Compound	System	Theory	Remark	¹¹⁵In quadrupolar coupling constant C_Q [MHz]
amorphous InGaZnO₄ (a-InGaZnO₄)	In atom (bonded to 5 O and 1 H; to 6 O without the defect; 2.14 Å from the defect) at an O vacancy holding two H (charge 0; as two H on metals; the missing O was bonded to 3 In and 1 Zn; nearest metals In at 2.1 Å, In at 2.3 Å, Zn at 2.3 Å, In at 2.4 Å and Zn at 2.9 Å)	LAK on r²SCAN geometries	such values missed their lab check, which had only other elements; a learned potential made the glass; includes a lasting rearrangement of the glass	188